Simulation summary

Task: estimate the PBEsol + harmonic transition-state theory on rescaled r2SCAN geometries and vibrations result for Cl diffusing interstitially in W (wolfram) in Im3̄m, no. 229 (under 1 bar of Cl2, as if the solution stayed dilute and no compound formed) (remark: not checked against measurements).
Answer: log₁₀ of the permeability Φ (atoms m⁻¹ s⁻¹) at 100 °C -90.7, log₁₀ of the permeability Φ (atoms m⁻¹ s⁻¹) at 400 °C -42.6 and log₁₀ of the permeability Φ (atoms m⁻¹ s⁻¹) at 800 °C -20.3

Task: estimate the RPBE + harmonic transition-state theory on rescaled r2SCAN geometries and vibrations result for Ar diffusing interstitially in Mo (molybdenum) in Im3̄m, no. 229 (under 1 bar of Ar, as if the solution stayed dilute and no compound formed) (remark: not checked against measurements).
Answer: log₁₀ of the permeability Φ (atoms m⁻¹ s⁻¹) at 100 °C -161.6, log₁₀ of the permeability Φ (atoms m⁻¹ s⁻¹) at 400 °C -82.9 and log₁₀ of the permeability Φ (atoms m⁻¹ s⁻¹) at 800 °C -46.3

Q: What does PBEsol + harmonic transition-state theory on rescaled r2SCAN geometries and vibrations give for F migration by the interstitial mechanism in HfN in Fm-3m (under 1 bar of F2, as if the solution stayed dilute and no compound formed) (remark: not checked against measurements)?
A: The log₁₀ of the permeability Φ (atoms m⁻¹ s⁻¹) at 100 °C is -16.5, the log₁₀ of the permeability Φ (atoms m⁻¹ s⁻¹) at 400 °C is -1.2 and the log₁₀ of the permeability Φ (atoms m⁻¹ s⁻¹) at 800 °C is 6.0.

Task: estimate the PBEsol + harmonic transition-state theory on rescaled r2SCAN geometries and vibrations result for F diffusing interstitially in TiAl (titanium monoaluminide) in P4/mmm, no. 123 (in the fastest direction, along [001], under 1 bar of F2, as if the solution stayed dilute and no compound formed) (remark: not checked against measurements; run without spin, though r2SCAN would give the crystal moments; beyond the dilute limit, so only a formal value).
Answer: log₁₀ of the permeability Φ (atoms m⁻¹ s⁻¹) at 100 °C 35.0, log₁₀ of the permeability Φ (atoms m⁻¹ s⁻¹) at 400 °C 27.6 and log₁₀ of the permeability Φ (atoms m⁻¹ s⁻¹) at 800 °C 24.3

Q: What does PBEsol + harmonic transition-state theory on rescaled r2SCAN geometries and vibrations give for F diffusing interstitially in Cu (copper) in Fm3̄m, no. 225 (under 1 bar each of HF and H2, as if the solution stayed dilute and no compound formed) (remark: not checked against measurements)?
A: The log₁₀ of the permeability Φ (atoms m⁻¹ s⁻¹) at 100 °C is -30.8, the log₁₀ of the permeability Φ (atoms m⁻¹ s⁻¹) at 400 °C is -9.1 and the log₁₀ of the permeability Φ (atoms m⁻¹ s⁻¹) at 800 °C is 1.1.

Q: What does r2SCAN+rVV10 + harmonic transition-state theory on rescaled r2SCAN geometries and vibrations give for C migration by the interstitial mechanism in Ta in Im-3m (under 1 bar each of CH4 and H2, as if the solution stayed dilute and no compound formed) (remark: the same calculation in r2SCAN missed its lab check on diffusivities; beyond the dilute limit, so only a formal value)?
A: The log₁₀ of the permeability Φ (atoms m⁻¹ s⁻¹) at 100 °C is 12.4, the log₁₀ of the permeability Φ (atoms m⁻¹ s⁻¹) at 400 °C is 19.2 and the log₁₀ of the permeability Φ (atoms m⁻¹ s⁻¹) at 800 °C is 22.7.

Task: estimate the r2SCAN+rVV10 + harmonic transition-state theory on rescaled r2SCAN geometries and vibrations result for Ar diffusing interstitially in Al₃Sc (scandium trialuminide) in Pm3̄m, no. 221 (at rest Ar takes a site of Al and pushes that atom out, under 1 bar of Ar, as if the solution stayed dilute and no compound formed) (remark: not checked against measurements; the small cell strains the interstitial, raising its energy).
Answer: log₁₀ of the permeability Φ (atoms m⁻¹ s⁻¹) at 100 °C -116.9, log₁₀ of the permeability Φ (atoms m⁻¹ s⁻¹) at 400 °C -57.7 and log₁₀ of the permeability Φ (atoms m⁻¹ s⁻¹) at 800 °C -30.3

Q: What does RPBE + harmonic transition-state theory on rescaled r2SCAN geometries and vibrations give for P migration by the interstitial mechanism in Ru in P63/mmc (in the fastest direction, along [001], under 1 bar of P2, as if the solution stayed dilute and no compound formed) (remark: not checked against measurements; the small cell strains the interstitial, raising its energy; the small cell strains the saddle, raising its energy)?
A: The log₁₀ of the permeability Φ (atoms m⁻¹ s⁻¹) at 100 °C is -28.2, the log₁₀ of the permeability Φ (atoms m⁻¹ s⁻¹) at 400 °C is -7.9 and the log₁₀ of the permeability Φ (atoms m⁻¹ s⁻¹) at 800 °C is 1.5.

Task: estimate the r2SCAN+rVV10 + harmonic transition-state theory on rescaled r2SCAN geometries and vibrations result for I diffusing interstitially in Ir (iridium) in Fm3̄m, no. 225 (on the way I takes a site of Ir and pushes that atom out, under 1 bar each of HI and H2, as if the solution stayed dilute and no compound formed) (remark: not checked against measurements; the small cell strains the interstitial, raising its energy; the small cell strains the saddle, raising its energy).
Answer: log₁₀ of the permeability Φ (atoms m⁻¹ s⁻¹) at 100 °C -180.0, log₁₀ of the permeability Φ (atoms m⁻¹ s⁻¹) at 400 °C -92.3 and log₁₀ of the permeability Φ (atoms m⁻¹ s⁻¹) at 800 °C -51.5

Q: What does r2SCAN + harmonic transition-state theory give for O migration by the interstitial mechanism in Mo3Al in Pm-3n (under 1 bar each of H2O and H2, as if the solution stayed dilute and no compound formed) (remark: not checked against measurements)?
A: The log₁₀ of the permeability Φ (atoms m⁻¹ s⁻¹) at 100 °C is -16.3, the log₁₀ of the permeability Φ (atoms m⁻¹ s⁻¹) at 400 °C is 0.2 and the log₁₀ of the permeability Φ (atoms m⁻¹ s⁻¹) at 800 °C is 8.0.

Q: What does r2SCAN + harmonic transition-state theory give for N migration by the interstitial mechanism in Hf in P63/mmc (in the fastest direction, nearly isotropic, under 1 bar of N2, as if the solution stayed dilute and no compound formed) (remark: this method missed its lab check on diffusivities; beyond the dilute limit, so only a formal value)?
A: The log₁₀ of the permeability Φ (atoms m⁻¹ s⁻¹) at 100 °C is 38.6, the log₁₀ of the permeability Φ (atoms m⁻¹ s⁻¹) at 400 °C is 29.5 and the log₁₀ of the permeability Φ (atoms m⁻¹ s⁻¹) at 800 °C is 25.4.

Q: What does PBEsol + harmonic transition-state theory on rescaled r2SCAN geometries and vibrations give for H migration by the interstitial mechanism in Ti2AlN in P63/mmc (no tunneling, in the fastest direction, within the (001) plane, under 1 bar of H2, as if the solution stayed dilute and no compound formed) (remark: not checked against measurements)?
A: The log₁₀ of the permeability Φ (atoms m⁻¹ s⁻¹) at 100 °C is 14.1, the log₁₀ of the permeability Φ (atoms m⁻¹ s⁻¹) at 400 °C is 16.3 and the log₁₀ of the permeability Φ (atoms m⁻¹ s⁻¹) at 800 °C is 17.3.